amorphous In-Ga-Zn oxide (In:Ga:Zn = 3:1:1), In atom (bonded to 6 O; to 5 O without the defect; 2.62 Å from the defect) at interstitial H (charge -1; as a hydroxyl; nearest metals In at 2.6 Å, In at 2.6 Å, In at 3.2 Å, Ga at 3.3 Å and Zn at 3.7 Å) | r2SCAN meta-GGA (remark: such values missed their lab check, which had only other elements; a learned potential made the glass; metals trap two of the electrons, and in HSE06 such forms are almost never as stable as charge +1) | ¹¹⁵In quadrupolar coupling constant C_Q: -270 MHz | asymmetry ηQ of the quadrupole coupling tensor: 0.89